Computed values

We ran DD-PBE0 on HSE06 geometries on Li on Ga's site next to Mg on Ga's site in wurtzite GaN (P63mc) (charge -1, spin 1, about Cs symmetry, nucleus: Ga with 4 N at 1.92 to 1.96 Å, 1.92 Å from the atom with the most spin, mean of 2 alike) (remark: the isotropic part lacks core polarization) and found that its isotropic hyperfine parameter a(⁶⁹Ga) is -49.6 MHz and its Ga-69 dipolar hyperfine constant A_dip (A∥ = A_iso + 2A_dip) is -0.68 MHz. We ran HSE on Mg on Ga's site next to N on O's site in beta-Ga2O3 (C2/m) (charge +3, spin 1/2, on the O site with 3 Ga at a mean 1.91 Å and the Ga site with 6 O at a mean 2.00 Å, about C1 symmetry, nucleus: Ga with 4 O at 1.79 to 2.03 Å, 2.76 Å from the atom with the most spin) (remark: the isotropic part lacks core polarization) and found that its isotropic hyperfine parameter a(⁶⁹Ga) is 42.6 MHz and its Ga-69 dipolar hyperfine constant A_dip (A∥ = A_iso + 2A_dip) is 5.56 MHz.